Simulation summary

We ran LAK + Landauer transport on the junction of two (0001)-oriented hexagonal close-packed ruthenium crystals separated by 4 atomic planes of (001)-oriented ZrN in the sodium chloride structure (bottom-up layer order, 5:3:5 surface meshes in the common cell, largest strain 1.4%, in-plane misorientation of close-packed rows 14° between layers 1 and 2 and 14° between layers 2 and 3) (remark: the same calculation in r2SCAN missed its lab check on sharp joins of pure metals; an idealized interface) and found that its specific resistance is 3.34 fΩ m², its mean electron reflection probability is 85.0 % and its Landauer conductance per area is 0.2546 ×10¹⁵ S/m².
When the MnP-type NiSi(010)/7 N atoms per nm²/MnP-type NiSi(010) junction (bottom layer named first, in-plane close-packed directions parallel) is calculated with LAK + Landauer transport (remark: the same calculation in r2SCAN missed its lab check on sharp joins of pure metals; an idealized interface), the specific resistance is 2.46 fΩ m², the mean electron reflection probability is 57.7 % and the Landauer conductance per area is 0.2345 ×10¹⁵ S/m².